DFT results

1. Ba2IrPdZn6 (Fm-3m): DFT-r2SCAN ε′(633 nm) 8.4, imaginary part of the dielectric constant at a wavelength of 633 nm 9.9